DFT results

crystal, case, functional, Ga-O Wiberg bond order (bond to the leaving group), IAO net charge q(Ga) of the central atom [e], net atomic charge of the leaving O from IAO population analysis [e]
second transition state in the aqueous cleavage of the Ga-O bond of Ga(OH)2(H2O)-OGa(OH)2(H2O) (a cluster model of Ga2O3) by NH2OH (by its O), "3 further explicit waters, etchant at 1 mol/L, a path on which the metal first binds the new group; at this point: Ga-O breaks", ωB97M-V/SMD//B3LYP-D4, 0.11, 1.34, -0.86